First-principles data

PBEsol+SOC run on Ru2Pt (P-6m2, no. 187) finished: calculated band-gap energy = 0.00 eV